Simulation summary

According to DFT (r2SCAN), the Mössbauer signal from 57Fe nuclei in ordered Hf0.5Ti0.5Fe (No. 225) has a δ(Fe) relative to α-Fe of -0.20 mm/s and an iron quadrupole splitting Δ of 0.00 mm/s.